One impact of a neutral 15 eV Ar atom on bare m-HfO2(-111) surface (incident along the normal, aimed at a point 0.1 Å from the highest Hf atom, on a line that passes 1.69 Å from O at the top and 0.10 Å from Hf 0.9 Å below the top, slab at 0 K, depths below the host's highest atom, negative above it) was studied in r²SCAN molecular dynamics (remark: one trajectory, not a mean), where its projectile kinetic energy at 51.3 fs equals 6.54 eV, its projectile kinetic energy at 62.6 fs equals 7.24 eV and its projectile kinetic energy at 73.5 fs equals 7.31 eV. Bis(acetylacetonato)dioxomolybdenum adsorbed on a full inhibitor layer of aniline (bound by aniline → C6H6N* + ½ H2; 2.0 per nm²), less one molecule per cell, on W (110), bare (1.48 nm² cell, gas at 10 Pa) was studied in transition-state theory on rev-vdW-DF2//r²SCAN+rVV10 (remark: not checked against measurements; with estimated vibrations), where its log10 θeq of the intact molecule at 250 °C, neglecting reactions equals 0.0. Within r2SCAN, an In atom (bonded to 5 O; 3.81 Å from the defect) at interstitial H (charge -1; as H on metal; nearest metals In at 1.9 Å, In at 2.0 Å, In at 3.6 Å, In at 3.7 Å and In at 3.7 Å) in amorphous InGaZnO4 of low density (5.53 g/cm³) (remark: not checked against measurements; a learned potential made the glass; usually not the lowest form at this charge; without the cell's charged background, about 0.2 eV higher per unit of positive charge; with the core hole its sign may differ) is found to have an initial-state indium 1s core-electron binding energy minus its mean value in the film without defects of 0.07 eV and a change in the atom's initial-state In 1s binding energy on introducing the defect of -0.06 eV. cleavage of the MoO2–OH bond in gas-phase MoO2(OH) was studied in B2GP-PLYP-D3(BJ)//ωB97X-D3(BJ) (remark: not checked against measurements), where its BDE(0 K) equals 4.91 eV. the acid ionization N2H5⁺(aq) ⇌ H⁺(aq) + N2H4(aq) (ligand, in any protonation state: hydrazine) was studied in DLPNO-CCSD(T)/CBS//B3LYP-D4 plus ωB97M-V/SMD solvation with no outer waters and a literature proton hydration energy (remark: the same calculation in ωB97M-V/SMD missed its lab check; the method's mean absolute error on like measurements is 3.2 log units), where its pKa (25 °C) equals 7.6. EtI adsorbed on dried amorphous SiO2, with strained, exposed Si and 1.4 free OH per nm² (coverage 0.69 per nm², intact) was studied in HSE06-D3//r²SCAN+rVV10 (remark: the same calculation in r2SCAN+rVV10 missed its lab check; one small patch, and a learned potential made the glass; the surface is metastable, as it has a lower form), where its adsorption energy E_ads (negative = exothermic) equals -0.75 eV. Al at the Σ11 (332)[1-10] symmetric tilt grain boundary in fcc Cu (substituting for Cu, 0.83 solute atoms per nm²) was studied in PBEsol + Landauer transport (remark: the same calculation in r2SCAN missed its lab check on pure metals' clean boundaries; may not be converged), where its increase in resistance-area product over the clean boundary equals 0 fΩ m², its Sharvin-corrected specific resistance equals 0.181 fΩ m², its electron reflection coefficient R (mean) equals 16.9 % and its specific Landauer conductance (per unit area) equals 0.9320 ×10¹⁵ S/m². Within LAK on r²SCAN geometries, a Ga atom (bonded to 4 O; 3.09 Å from the defect) at interstitial H (charge -1; as H on metal; nearest metals Zn at 1.6 Å, In at 2.1 Å, Ga at 2.4 Å, Ga at 3.1 Å and Ga at 3.2 Å) in amorphous indium gallium zinc oxide with an atomic ratio of In:Ga:Zn = 1:3:2 (remark: such values missed their lab check; a learned potential made the glass; usually not the lowest form at this charge; includes a lasting rearrangement of the glass) is found to have a nuclear quadrupole coupling constant C_Q of ⁷¹Ga of 12.5 MHz. Within PBEsol on r²SCAN geometries, vacancy-mediated Mn diffusion in TaSi2 (P6222) (on Ta's site, paired with a vacancy of Ta) is found to have a Mn magnetic moment in the lowest-energy configuration of 0.0 Bohr magnetons. Within ωB97M-V without VV10//ωB97X-D3(BJ), gaseous AlMe2(OAc) (name: (acetato)dimethylaluminium) (remark: not checked against measurements) is found to have a static isotropic electronic polarizability α_iso of 11.7 Å³. the gas-phase ion-pair dissociation e⁻ + CH3CHFCH3 → CH3CFCH3⁺ + H⁻ + e⁻ (parent molecule: 2-fluoropropane) was studied in r²SCAN-D4//ωB97X-D3(BJ) (remark: not checked against measurements), where its 0 K thermochemical threshold energy equals 10.32 eV. One CO molecule in a-Si4O5N2 (at one cell's lowest site, centred 3.12 Å from the nearest atom of the undisturbed glass, closest contact O to O 2.99 Å) was studied in rev-vdW-DF2 on r²SCAN+rVV10 geometries (remark: not checked against measurements; a learned potential made the glass; for the intact gas, which may also react with the glass), where its solution energy E_sol (gas-phase reference, negative = bound) equals -0.30 eV. Within r2SCAN, Cu segregated at the Σ5 (310)[001] symmetric tilt grain boundary in fcc Ir (one solute atom per 0.94 nm²) (remark: not checked against measurements) is found to have a solute segregation energy at the fracture surface, lowest-energy site of both surfaces, relative to a substitutional site in bulk Ir (negative means attraction to the surface) of -1.19 eV. A Si atom (bonded to 4 O at 1.60 to 1.69 Å; 1.7 Å from the defect's centre; 1.8 Å into the amorphous SiO2 from the interface) at an O dangling bond (backed by one Si) (charge +1; 0.3 Å into the amorphous SiO2 from the interface) in a stack of amorphous SiO2 film on a monolayer of MoS2 was studied in HSE06 ΔSCF on HSE06+D3(BJ) geometries (remark: atoms' shifts narrowly missed their lab check; one small model of the interface; atoms move off their sites; the frozen core made Si's shifts 12% too large in test molecules), where its silicon 2p binding energy minus its average over the interior of the amorphous SiO2 lacking the defect equals 0.65 eV. Within r²SCAN+rVV10//rev-vdW-DF2, adsorbed CH3CH(CH3)NCHCH3 on Ni/Si-terminated NiSi(111) (remark: the same calculation in rev-vdW-DF2 missed its lab check) is found to have an E_ads (negative if bound) of -2.48 eV and a ΔEf (vs. CH4(g), NH3(g), H2(g)) of 2.64 eV. Within LDA on r²SCAN+rVV10 geometries, a substrate-free Hf0.5Zr0.5O2 film with a thickness of 8 cation layers, cut parallel to the (011) plane of the polar Pca21 crystal (polar axis c, Hf and Zr in alternate planes, with 1 × (O replaced by 2 Cl) on each face per 37 Å² cell, faces named by its polarization as cut) (remark: not checked against measurements; the film left that phase as it relaxed, and what it became depends on the search) is found to have a surface excess energy per unit area, averaged over the top and bottom surfaces and referenced to the crystal and free HCl and H2O at 0 K of 0.768 J/m^2, a ΔE vs. bulk m-phase (P21/c) and free HCl and H2O at 0 K of 267.8 meV per cation and a ΔE_vac (P+ surface minus P− surface) of -0.07 eV. oxygen interstitial close to the SiO2/Si3N4 interface (0.5 Å into the amorphous Si3N4 from interface 1, bonded to 2 Si at charge +1, bonded to 2 Si at charge -2, Fermi level at the VBM of amorphous Si3N4, against O2 molecules) was studied in r2SCAN (remark: one site in one model; its depth differs with its charge; not checked against measurements), where its E_f (q = -2) equals 1.05 eV. Within RPBE + Boltzmann transport, LiPt7 (Fm-3m) (remark: the same calculation in r2SCAN missed its lab check) is found to have a resistivity due to electron-phonon scattering at 295 K of 11.6 μΩ·cm, a resistivity due to electron-phonon scattering at 373 K of 14.7 μΩ·cm and a resistivity due to electron-phonon scattering at 673 K of 25.5 μΩ·cm. Sc2Pd (Fd-3m) (r2SCAN structure) was studied in HSE06 (remark: it has a gap, or nearly one, in some functional, so may be no metal), where its G/A (ballistic) across (001) equals 0.254 ×10¹⁵ S/m², its G/A (ballistic) across (110) equals 0.253 ×10¹⁵ S/m² and its G/A (ballistic) across (111) equals 0.258 ×10¹⁵ S/m². Within RPBE//rev-vdW-DF2, the reaction SiClN(C(CH3)(NCH3))(CH3)* → Me-amd* + SiCl* on Si-terminated MnP-type RhSi(011) (axes b < a < c) (Me-amd: N,N'-dimethylacetamidinate) is found to have an ETS − EIS, with the adsorbed reactant as initial state of 0.73 eV. Within r2SCAN, an O atom (bonded to 2 In and 1 Ga; 2.86 Å from the defect) at interstitial H (charge -1; as H on metal; nearest metals In at 2.0 Å, In at 2.1 Å, In at 2.3 Å, Zn at 2.8 Å and Ga at 3.4 Å) in amorphous In-Ga-Zn oxide (In:Ga:Zn = 5:1:3) (remark: not checked against measurements; a learned potential made the glass; usually not the lowest form at this charge; without the cell's charged background, about 0.2 eV higher per unit of positive charge; with the core hole its sign may differ) is found to have an initial-state oxygen 1s core-electron binding energy minus its mean value in the film without defects of -0.10 eV and a change in the atom's initial-state O 1s binding energy on introducing the defect of 0.02 eV. surface decomposition of CH3CH* to CH3C* + H* on the Al termination of θ-CuAl2(001) was studied in harmonic transition-state theory on optB88-vdW//rev-vdW-DF2 (remark: the same calculation in rev-vdW-DF2 missed its lab check on barriers; the surface itself rearranges), where its log10 of the forward rate coefficient in s⁻¹ at 200 °C equals 0.8, its log10 of the forward rate coefficient in s⁻¹ at 300 °C equals 3.1, its log10 of the forward rate coefficient in s⁻¹ at 400 °C equals 4.7 and its log10 of the reverse rate coefficient in s⁻¹ per surface site at 300 °C, for unit coverages of the reacting species equals 4.5. The etch step CH3F(g) → CH3 (on 1 O) + F (on 1 Sn) (CH3F breaking its C-F bond) on bare rutile SnO2(110) (1.29 nm² cell) was studied in transition-state theory on rev-vdW-DF2//r²SCAN+rVV10 (remark: not checked against measurements; sensitive to the slab's thickness), where its log base 10 of the number of barrier crossings per second per open site from the gas at 250 °C and 1 Torr equals -4.6, its log base 10 of the number of barrier crossings per second per open site from the gas at 600 °C and 1 Torr equals -1.7, its log10(k/s⁻¹) for barrier crossing from the adsorbed state at 25 °C equals -11.4, its log10(k/s⁻¹) for barrier crossing from the adsorbed state at 250 °C equals -1.5 and its log10(k/s⁻¹) for barrier crossing from the adsorbed state at 600 °C equals 3.8. The reaction Zn* + 2 F* + HCl(g) → Zn vacancy + ZnFCl(g) + HF(g) at a top Zn atom (originally bonded to 5 F) on (110)-oriented ZnF2 surface (1.65 nm² cell) was studied in rev-vdW-DF2//r²SCAN+rVV10 (remark: r2SCAN+rVV10 missed its lab check on which materials etch), where its energy of the overall reaction per atom removed equals 2.48 eV. Within r²SCAN+rVV10//rev-vdW-DF2, SiI3OC(CH3)(CHC(CH3)(O)) on the Si-termination of NiSi2(111) (remark: the same calculation in rev-vdW-DF2 missed its lab check; a lower, chelated state may have been missed) is found to have an E_ads (negative if bound) of -2.18 eV and a formation energy with gas-phase CH4, H2O, SiH4, HI and H2 molecules as reference of 1.32 eV. Within rev-vdW-DF2, the dissociation of adsorbed CH3NCH2 into adsorbed CH3NCH and H on Mo(111) (remark: this method missed its lab check) is found to have an ETS − EIS, with the adsorbed reactant as initial state of 0.51 eV and a transition-state energy referenced to the vapour-phase reactant of -1.81 eV. The reaction Al* + HCOOH(g) → Al(HCOO)* + H* (on O) at a top Al atom (originally bonded to 3 O) on clean α-Al2O3(0001) (1.37 nm² cell) was studied in RPBE//r²SCAN+rVV10 (remark: not checked against measurements), where its ligand uptake energy (negative = exothermic) equals -1.81 eV. Within CCSD(T)//ωB97X-D3(BJ), the dissociative attachment process e + SiH2F → H⁻ + SiHF in the gas phase (remark: not checked against measurements) is found to have a 0 K thermochemical threshold energy of 1.73 eV. Within HSE06 on r²SCAN geometries, an O atom (bonded to 2 In, 1 Ga and 1 Zn; 3.99 Å from the defect) at interstitial H (charge -1; as H on metal; nearest metals Ga at 1.8 Å, In at 2.0 Å, Ga at 2.8 Å, Ga at 3.0 Å and Ga at 3.2 Å) in amorphous indium gallium zinc oxide with an atomic ratio of In:Ga:Zn = 2:3:1 (remark: such values missed their lab check; a learned potential made the glass; usually not the lowest form at this charge) is found to have a NQCC C_Q for ¹⁷O of -3.51 MHz. Si–N bond cleavage by F⁻ in the silicon nitride cluster model Si(NH2)3-NH2 in aqueous solution (3 further explicit waters, etchant at 1 mol/L, associative path) was studied in DLPNO-CCSD(T)/CBS//B3LYP-D4 plus ωB97M-V/SMD solvation (remark: this method missed its lab check), where its Gibbs free energy of the product complex relative to the separated reactants at 25 °C equals 2.2 kJ/mol. Within ωB97M-V//ωB97X-D3(BJ), gaseous Ru(cyclo[C(C(CH3)2)CHCHC(CH3)CHCH])(chd) (chd: 1,3-cyclohexadiene) is found to have a 2S+1 (ground state) of 2. A Sc-on-C substitution in 3C-SiC (F-43m) (charge +3, Sc relaxed off the site, like an interstitial beside a vacancy, no free-carrier scattering, 1e20 defects/cm³) was studied in HSE06 (partly with r²SCAN force constants) + T-matrix and Boltzmann transport (remark: the same calculation in r2SCAN missed its lab check on dopants that give free carriers; the defect's scattering is probably a little low; from a small supercell, whose images affect the defect strongly; rough, as an atom is too loosely held to be harmonic), where its ⟨τph-def⁻¹⟩ at 2 THz (IFC perturbation only) equals 5.4 ns⁻¹, its ⟨τph-def⁻¹⟩ at 3 THz (IFC perturbation only) equals 3.6 ns⁻¹, its ⟨τph-def⁻¹⟩ at 4 THz (IFC perturbation only) equals 9.8 ns⁻¹, its ⟨τph-def⁻¹⟩ at 6 THz (IFC perturbation only) equals 110 ns⁻¹, its ⟨τph-def⁻¹⟩ at 8 THz (IFC perturbation only) equals 230 ns⁻¹ and its ⟨τph-def⁻¹⟩ at 12 THz (IFC perturbation only) equals 180 ns⁻¹.